When ZnSiP2 (I-42d) is measured, a = 5.4, c = 10.441 Å (chalcopyrite, 298 K). Within r2SCAN+D3, chalcopyrite zinc silicon phosphide (I-42d, #122) is found to have an a-axis lattice constant of 5.351 Å and a unit-cell edge length c of 10.416 Å.